First-principles data

HfZn3Al2Ga (space group C2/m) by DFT (LDA) (remark: doubtful: it includes the strain energy of another functional's geometry) → enthalpy of mixing ΔH_mix from the R-3m end members HfZn3Ga3 and HfZn3Al3 -4.693 meV per atom